| Formula | Symmetry | Theory | Computed smallest direct band-gap energy Eg,dir [eV] |
|---|---|---|---|
| BaFe2O(BO3)2 | R32 | r²SCAN+U | 3.43 |